PBEsol+DMFT predicts that GaRhFeRu [F-43m] has a largest persistent d-electron local moment in the paramagnet of 2.811 μ_B and a maximum instantaneous local moment of a d shell of 2.983 μ_B.
PBEsol+DMFT predicts that Cu substituting for Zn in ZnMoO4 [P2/c] (1 in 4) has a largest persistent d-electron local moment in the paramagnet of 0.919 μ_B and a maximum instantaneous local moment of a d shell of 0.984 μ_B.
PBEsol+DMFT gives MoTaO4 [I41md] a largest persistent d-electron local moment in the paramagnet of 0.325 μ_B, a maximum instantaneous local moment of a d shell of 1.642 μ_B and a quasiparticle mass enhancement of 1.293.
PBEsol+DMFT gives VPd2NiGe2 [P-4m2] a largest persistent d-electron local moment in the paramagnet of 1.595 μ_B and a maximum instantaneous local moment of a d shell of 2.382 μ_B.
PBEsol+DMFT predicts that a gallium-for-aluminum substitution (Ga_Al) (site 1 of 3) in Al3NiPt2 [R3m] (substituted fraction x = 1/12) has a largest persistent d-electron local moment in the paramagnet of 0.137 μ_B and a maximum instantaneous local moment of a d shell of 1.033 μ_B.
PBEsol+DMFT gives a (0001) slab of CoFe6 [R-3m] (17.0 Å thick film) a largest persistent d-electron local moment in the paramagnet of 2.614 μ_B and a maximum instantaneous local moment of a d shell of 2.805 μ_B.
PBEsol+DMFT predicts that a (0001)-cut slab of MnCr2 (approx. thickness: 12 Å, orientation: {111} (parent cubic basis), substitution: W for outermost Cr) has a largest persistent d-electron local moment in the paramagnet of 0.712 μ_B, a maximum instantaneous local moment of a d shell of 2.101 μ_B and a quasiparticle mass enhancement of 1.422.
PBEsol+DMFT predicts that CuRh3Fe2 [P-3m1] has a largest persistent d-electron local moment in the paramagnet of 2.810 μ_B and a maximum instantaneous local moment of a d shell of 2.989 μ_B.